compound  space group  functional  formation energy from the elements [eV atom⁻¹]
SnHfPb2O6  P4/mmm  RPBE  -1.80